Formula; Space group; Case; Method; Remark; Result
GdFeSi; P4/nmm, No. 129; gallium atom occupying a silicon lattice site, 1-in-8 replacement; r2SCAN; doubtful: it relaxed to a cell whose proportions differ from the given one's by over 8%; "near-Fermi-level density of states (DOS, window half-width ≈ 0.4 eV) 0.642 states/eV per atom; spin polarization near the Fermi level -4.57 %; net spin magnetization integrated over the cell 82.06 μB; maximum site-projected spin moment 7.333 μB"
Zr₅Ir₃; P6₃/mcm, No. 193; gold atom occupying an iridium lattice site, 8.33% Au doping; BLYP; -; near-Fermi-level density of states (DOS, window half-width ≈ 0.4 eV) 0.913 states/eV per atom
Mn₂AuS₄; Fd-3m, No. 227; silver atom occupying a gold lattice site, 1-in-4 replacement; PBEsol; -; "near-Fermi-level density of states (DOS, window half-width ≈ 0.4 eV) 0.537 states/eV per atom; spin polarization near the Fermi level -64.48 %; net spin magnetization integrated over the cell 19.88 μB; maximum site-projected spin moment 2.384 μB"
Ti2AlC MAX phase; P63/mmc; Pt substituting for Al, 1 in 8; HISS; -; near-Fermi-level density of states (DOS, window half-width ≈ 0.4 eV) 0.328 states/eV per atom
Li₂AuSn₂; Fddd, No. 70; silver atom occupying a gold lattice site, 1-in-6 replacement; PBEsol; -; near-Fermi-level density of states (DOS, window half-width ≈ 0.4 eV) 0.253 states/eV per atom
Ru₆IrAg; P4/mmm, No. 123; -; PBEsol; -; near-Fermi-level density of states (DOS, window half-width ≈ 0.4 eV) 1.152 states/eV per atom
WTiSn2S8; C2/m; -; vdW-DF3-opt1; -; near-Fermi-level density of states (DOS, window half-width ≈ 0.4 eV) 0.424 states/eV per atom
1T-TiSe₂; -; lead atom occupying a titanium lattice site, 1-in-9 replacement; LDA; -; near-Fermi-level density of states (DOS, window half-width ≈ 0.4 eV) 0.406 states/eV per atom
Ta; P6₃/mmc, No. 194; substitutional titanium (16-fold site), 1-in-36 replacement; HSE06; -; near-Fermi-level density of states (DOS, window half-width ≈ 0.4 eV) 0.669 states/eV per atom
La₅Co₂Te; Fmmm, No. 69; -; M11-L; -; near-Fermi-level density of states (DOS, window half-width ≈ 0.4 eV) 1.011 states/eV per atom
In5AsSb4; C2/m; neutral In-on-Sb antisite (site 1 of 2), 30-atom cell; r2SCAN; -; near-Fermi-level density of states (DOS, window half-width ≈ 0.4 eV) 0.476 states/eV per atom
CaPt4Au8; C2/m; Ag substituting for Au (next to 6 Au and 4 Pt), 1 in 16; vdW-DF3-opt1; -; near-Fermi-level density of states (DOS, window half-width ≈ 0.4 eV) 0.466 states/eV per atom